monoclinic Ca3 P4 Pd2 (C2/m) was studied in r2SCAN, where its elastic tensor component C46 equals -12.0 GPa.
orthorhombic Au1 Nb1 (Cmme) was studied in r2SCAN, where its elastic tensor component C11 equals 183 GPa, its elastic tensor component C12 equals 151 GPa, its elastic tensor component C13 equals 159 GPa, its elastic tensor component C22 equals 209 GPa, its elastic tensor component C23 equals 122 GPa and its elastic tensor component C33 equals 246 GPa.
Within r2SCAN, BaCu2Se2 (Pnma) is found to have an elastic tensor component C11 of 83.5 GPa, an elastic tensor component C12 of 46.1 GPa, an elastic tensor component C13 of 47.1 GPa, an elastic tensor component C22 of 111 GPa, an elastic tensor component C23 of 38.3 GPa and an elastic tensor component C33 of 118 GPa.
Within r2SCAN, trigonal Ba1 O8 Pt1 V2 (P-3) is found to have an elastic tensor component C11 of 73.3 GPa, an elastic tensor component C12 of 11.0 GPa, an elastic tensor component C13 of 33.1 GPa, an elastic tensor component C33 of 82.1 GPa, an elastic tensor component C44 of 44.9 GPa and an elastic tensor component C14 of 7.5 GPa.
monoclinic Ca1 Hf1 La2 O6 (P21/c) was studied in r2SCAN, where its elastic tensor component C11 equals 245 GPa, its elastic tensor component C12 equals 112 GPa, its elastic tensor component C13 equals 95.4 GPa, its elastic tensor component C22 equals 242 GPa, its elastic tensor component C23 equals 94.7 GPa and its elastic tensor component C33 equals 198 GPa.
triclinic C6H12N2O4Pd (P-1) was studied in r2SCAN+rVV10, where its elastic tensor component C44 equals 8.5 GPa, its elastic tensor component C55 equals 8.5 GPa, its elastic tensor component C66 equals 5.0 GPa, its elastic tensor component C14 equals -2.2 GPa, its elastic tensor component C15 equals 0.8 GPa and its elastic tensor component C16 equals -0.7 GPa.
Within r2SCAN+rVV10, Nb7Te12 (C2/m) is found to have an elastic tensor component C11 of 115 GPa, an elastic tensor component C12 of 28.9 GPa, an elastic tensor component C13 of 23.2 GPa, an elastic tensor component C22 of 115 GPa, an elastic tensor component C23 of 23.2 GPa and an elastic tensor component C33 of 66.2 GPa.
orthorhombic Ba2 Sn1 Te5 (Pnma) was studied in r2SCAN+rVV10, where its elastic tensor component C44 equals 13.7 GPa, its elastic tensor component C55 equals 20.4 GPa and its elastic tensor component C66 equals 17.3 GPa.
Within r2SCAN, La2HfZrP4 (P2/m) is found to have an elastic tensor component C11 of 183 GPa, an elastic tensor component C12 of 52.3 GPa, an elastic tensor component C13 of 76.9 GPa, an elastic tensor component C22 of 183 GPa, an elastic tensor component C23 of 77.3 GPa and an elastic tensor component C33 of 183 GPa.
orthorhombic C3 O1 Ti4 (Cmmm) was studied in r2SCAN, where its elastic tensor component C44 equals 187 GPa, its elastic tensor component C55 equals 186 GPa and its elastic tensor component C66 equals 185 GPa.
Within r2SCAN, monoclinic Au1 Pd8 Se2 (Cm) is found to have an elastic tensor component C11 of 183 GPa, an elastic tensor component C12 of 135 GPa, an elastic tensor component C13 of 132 GPa, an elastic tensor component C22 of 205 GPa, an elastic tensor component C23 of 135 GPa and an elastic tensor component C33 of 154 GPa.
orthorhombic Ba1 O3 Si1 (P212121) was studied in r2SCAN, where its elastic tensor component C11 equals 133 GPa, its elastic tensor component C12 equals 48.5 GPa, its elastic tensor component C13 equals 32.9 GPa, its elastic tensor component C22 equals 109 GPa, its elastic tensor component C23 equals 39.2 GPa and its elastic tensor component C33 equals 81.1 GPa.
Within r2SCAN, orthorhombic Au1 Cu1 In1 Pd1 (Pmmm) is found to have an elastic tensor component C11 of 183 GPa, an elastic tensor component C12 of 140 GPa, an elastic tensor component C13 of 120 GPa, an elastic tensor component C22 of 164 GPa, an elastic tensor component C23 of 122 GPa and an elastic tensor component C33 of 175 GPa.
Within r2SCAN, EuCO3 (Pnma) is found to have an elastic tensor component C44 of 35.8 GPa, an elastic tensor component C55 of 35.2 GPa and an elastic tensor component C66 of 27.0 GPa.
monoclinic Pd1 Se2 (P21/c) was studied in r2SCAN+rVV10, where its elastic tensor component C11 equals 34.4 GPa, its elastic tensor component C12 equals 21.6 GPa, its elastic tensor component C13 equals 35.4 GPa, its elastic tensor component C22 equals 134 GPa, its elastic tensor component C23 equals 24.2 GPa and its elastic tensor component C33 equals 149 GPa.
Within r2SCAN, monoclinic Cu1 Nb1 Pd4 (C2/m) is found to have an elastic tensor component C46 of 0.7 GPa.
Within r2SCAN, triclinic Ca5 Cu2 O12 Rh2 (P1) is found to have an elastic tensor component C11 of 166 GPa, an elastic tensor component C12 of 75.8 GPa, an elastic tensor component C13 of 79.0 GPa, an elastic tensor component C22 of 175 GPa, an elastic tensor component C23 of 59.4 GPa and an elastic tensor component C33 of 128 GPa.
orthorhombic NH4F·NH3 (Pca21) was studied in r2SCAN+rVV10, where its elastic tensor component C11 equals 31.8 GPa, its elastic tensor component C12 equals 19.6 GPa, its elastic tensor component C13 equals 21.4 GPa, its elastic tensor component C22 equals 27.8 GPa, its elastic tensor component C23 equals 19.3 GPa and its elastic tensor component C33 equals 32.8 GPa.
monoclinic As4 Ca2 Hf1 Nb1 (P2/m) was studied in r2SCAN, where its elastic tensor component C11 equals 153 GPa, its elastic tensor component C12 equals 40.1 GPa, its elastic tensor component C13 equals 55.4 GPa, its elastic tensor component C22 equals 154 GPa, its elastic tensor component C23 equals 55.1 GPa and its elastic tensor component C33 equals 142 GPa.
orthorhombic Cu4 Hf2 Si4 Ti1 (Immm) was studied in r2SCAN, where its elastic tensor component C11 equals 284 GPa, its elastic tensor component C12 equals 122 GPa, its elastic tensor component C13 equals 94.6 GPa, its elastic tensor component C22 equals 250 GPa, its elastic tensor component C23 equals 85.5 GPa and its elastic tensor component C33 equals 313 GPa.
tetragonal Mg2 Y3 (P4/mmm) was studied in r2SCAN, where its elastic tensor component C11 equals 60.9 GPa, its elastic tensor component C12 equals 27.8 GPa, its elastic tensor component C13 equals 38.5 GPa, its elastic tensor component C33 equals 52.7 GPa, its elastic tensor component C44 equals 44.4 GPa and its elastic tensor component C66 equals 38.1 GPa.
monoclinic C4 Hf8 N3 (C2/m) was studied in r2SCAN, where its elastic tensor component C11 equals 476 GPa, its elastic tensor component C12 equals 123 GPa, its elastic tensor component C13 equals 124 GPa, its elastic tensor component C22 equals 466 GPa, its elastic tensor component C23 equals 123 GPa and its elastic tensor component C33 equals 468 GPa.
Within r2SCAN+rVV10, monoclinic Se4 Sn1 Ti1 (P2/m) is found to have an elastic tensor component C44 of 7.6 GPa, an elastic tensor component C55 of 5.9 GPa, an elastic tensor component C66 of 31.5 GPa, an elastic tensor component C15 of 0.3 GPa, an elastic tensor component C25 of -1.5 GPa and an elastic tensor component C35 of 0.6 GPa.
monoclinic Al1 Ga3 N4 (Pm) was studied in r2SCAN, where its elastic tensor component C11 equals 404 GPa, its elastic tensor component C12 equals 96.6 GPa, its elastic tensor component C13 equals 96.9 GPa, its elastic tensor component C22 equals 374 GPa, its elastic tensor component C23 equals 134 GPa and its elastic tensor component C33 equals 373 GPa.